With DFT-r2SCAN, we obtain for K2AgPdF6 [I4/m] a calculated density of 4.32 g/cm³, a formation energy ΔE_cp relative to the most competing phases of 5 meV per atom, an E_coh of 3.51 eV/atom and an electronic DOS g(E_F) of 0.13 per eV per atom.

With r²SCAN+rVV10, we obtain for TiNi3P [P4/nmm] (remark: the magnetic order is undecided) a highest magnetic moment on any atom of 0.47 μB, a magnetisation μ_0M of 0.00 T, a modulus of the electron spin polarization P(E_F) of 0.0 % and an energy by which FM order is favored over the best competing order of -2 meV per magnetic atom.

Calculations on HfZrIrGe [Pmmn] with DFT-PBE yield a calculated density of 11.80 g/cm³, a formation energy ΔE_cp relative to the most competing phases of 7 meV per atom, an E_coh of 6.80 eV/atom and an electronic DOS g(E_F) of 0.59 per eV per atom.

With DFT-r2SCAN, we obtain for Na11Bi4 [Pm-3m] a magnetic moment of 0.0 μB per atom.